Simulation summary

Compound & Symmetry & System & Theory & Result \\
\hline
(100) monoclinic K$_2$AgAuS$_2$ surface & C2/m & 12.1 Å thin film & DFT-HSE06 & surface energy σ 0.18 J/m2 \\
(100) tetragonal BaAg$_2$Al$_2$ surface & P4/nmm & 9.2 Å thin film & DFT-r2SCAN & mean nearest-neighbor separation 2.792 Å; vertical distance between the film's topmost and bottommost nuclei 7.187 Å; closest atom–atom distance 2.552 Å \\